Simulation summary

formula; case; functional; remark; length of the new Ru-H bond in the product [Å]
amorphous SiO2 slab with a surface OH density of 4.1 nm⁻² bearing the O-Ru(CO)3(tmm·H)* species from addition of Ru(tmm)(CO)3 to O-H*; reaction Ru(CO)3(tmm·H)* + H2 → RuH(CO)3* + tmm·H2, 1.45 nm² cell; r2SCAN+rVV10; "one patch of a glass that a learned potential made; the slab has a lower form"; 1.61